Calculated properties

N2H4 adsorbed on bare Ti(0001), coverage 0.84 per nm², intact by r²SCAN+rVV10 (remark: the slab's magnetism is unchecked; the slab's magnetism is probably much exaggerated; at best metastable, as a reacted form is lower in r2SCAN+rVV10) -> deformation energy of the surface 0.23 eV, deformation energy of the adsorbate 0.15 eV, interaction energy of the deformed adsorbate and surface -1.79 eV, nonlocal dispersion term of the adsorption energy -0.23 eV, zero-point energy change on adsorption 0.05 eV, highest harmonic wavenumber of the adsorbate 3442 cm-1
a-In-W-Zn-O (In:W:Zn = 3:1:2) containing an H_i defect, realization no. 2 of the 155-atom cell by HISS (remark: a learned potential made the glass; not checked against measurements) -> transition level below conduction band (+1/-1, between each charge's most stable site, counting only the hydride at -1) 0.11 eV, transition level below conduction band (+1/-1, between each charge's most stable site) 0.64 eV
interstitial H near the interface of pseudomorphic In0.5Ga0.5As on InP(001), 7.0 Å into the InP from interface 1, bonded to 1 P at charge +1, bonded to 1 In at charge -1, Fermi level at the VBM of In0.5Ga0.5As, against H2 molecules by HSE (remark: one site in one model; its depth differs with its charge; not checked against measurements) -> formation energy (charge +1) 0.58 eV, formation energy (charge -1) 2.25 eV
Al(CH₃)₃ + PH₃ → Al(CH₃)₂(PH₂) + CH₄ (gas-phase protonolysis) by PBE0-D3(BJ)//ωB97X-D3(BJ) -> reaction enthalpy at 298 K -56.8 kJ/mol
the reaction RhCp(CO)2* → Rh(CO)2* + (Cp)* on Rh(211) precovered with 7.9 NH per nm², 1.78 nm² cell by r²SCAN+rVV10//rev-vdW-DF2 (remark: the same calculation in rev-vdW-DF2 missed its lab check on clean surfaces' barriers; an adsorbate's ring lies on the surface, and has nearly left its metal; the slab's lower magnetic state isn't used) -> activation barrier from the adsorbed reactant 1.25 eV
fully passivated Si(100)-2×1 with one NH₂ on each dimer atom along one side of the row and one H on each along the other, band of the symmetric C-H stretch of CH3 bonded to C (3 modes per cell) at the reacting site after the step N-H* + Hf(NEtMe)4 → N-Hf(NEtMe)3* + HNEtMe, lateral cell size 1.2 nm² by rev-vdW-DF2 (remark: the product may have lower forms) -> harmonic wavenumber (intensity-weighted mean) 2923 cm-1
H/Si₀.₅Ge₀.₅(100)-(2×1) (1 H per dimer atom) + HF (2.4 nm⁻²), recoil ejection of SiH2 from the surface, single trajectory, recoil energy 5.216 eV, whole SiH₂ group kicked along the outward surface normal, 2 Si–Ge bonds to the surface, group's Si atom 2.95 Å below the topmost atom, 1.22 nm² cell, 0 K by r²SCAN molecular dynamics -> gain in potential energy (at 10.3 fs) 1.01 eV, gain in potential energy (at 20.8 fs) 2.52 eV, gain in potential energy (at 34.3 fs) 3.70 eV, gain in potential energy (at 55.3 fs) 4.27 eV, gain in potential energy (at 83.8 fs) 4.47 eV, gain in potential energy (at 115.3 fs) 4.48 eV
hexagonal BN, N-site C (C_N), N↑ − N↓ equivalent to 1 μB at q = 0 and 0 μB at q = -1 by r²SCAN (remark: from an extrapolated curve; such barriers missed their lab check, and real ones can be far lower) -> classical capture barrier from the configuration-coordinate curves (hole capture at charge -1) 1.84 eV
reaction SiH3N(CH3)2* → N(CH3)2* + SiH3* on Si-terminated C54-TiSi2(111) precovered with 3.7 N(CH3)2 per nm², simulation cell of 1.36 nm² in the surface plane by rev-vdW-DF2 (remark: this method missed its lab check on clean surfaces' barriers; the layer rearranges into a higher form than its reference, and a lower one may exist; the barrier may be far too high, as the top wasn't joined to the reactant; no saddle, as the path falls straight to the products) -> energy of the proposed path's top relative to the gas-phase reactant 0.70 eV
amorphous oxide with a metal composition of In:Ga:Zn = 2:1:2, O atom (neighbours Zn at 1.98 Å (which has 4 O), In at 2.11 Å (6 O), In at 2.14 Å (3 O); 3.4 Å from the defect) at an O vacancy holding one H (charge 0; as H on metal; the missing O was bonded to 2 In and 1 Ga; nearest metals Ga at 1.6 Å, In at 1.7 Å, Ga at 3.3 Å, In at 3.4 Å and Zn at 3.5 Å) by r²SCAN (remark: not checked against measurements; a learned potential made the glass; it may ionize in a larger cell; this form is never the stable one in HSE06) -> isotropic ¹⁷O hyperfine coupling -39.1 MHz, principal ¹⁷O hyperfine value (smallest in size) -26.4 MHz, principal ¹⁷O hyperfine value (middle in size) -27.0 MHz, principal ¹⁷O hyperfine value (largest in size) -63.9 MHz
amorphous InGaZnO4 (cooled at 3 K/ps), O atom (bonded to 1 In, 1 Ga and 2 Zn; 3.72 Å from the defect) at interstitial H (charge -1; as H on metal; nearest metals Ga at 1.8 Å, In at 1.9 Å, Ga at 2.6 Å, In at 2.8 Å and Zn at 3.5 Å) by HSE06 on r²SCAN geometries (remark: such values missed their lab check; a learned potential made the glass; usually not the lowest form at this charge; includes a lasting rearrangement of the glass) -> quadrupole coupling C_Q of ¹⁷O 2.73 MHz
interstitial H near SiO₂-covered polar faces of GaN, interface 1: Ga-face GaN(0001)/SiO₂, 1.2 Å into GaN, coordination: 1 N (q = +1), 1 Ga (q = -1) by r²SCAN (remark: one site in one model; shallow levels aren't counted; its depth differs with its charge) -> stable charge with the Fermi level at the VBM of GaN 1 e, stable charge with the Fermi level at the CBM of GaN -1 e